reaction Co(CH2CHCH2)* → Co* + CH2CHCH2* on Co/Si-terminated CoSi(100) precovered with 15.4 Si per nm², periodic surface cell of 1.17 square nanometres | rev-vdW-DF2 (remark: the surface itself rearranges; the layer rearranges into a higher form than its reference, and a lower one may exist) | Co-C distance in the transition state (breaking bond) 2.75 Å | magnitude of the transition state's imaginary frequency (rigid slab) 128 cm-1 | net Bader charge on the adsorbate in the transition state -0.96 e | zero-point correction to the forward barrier -0.02 eV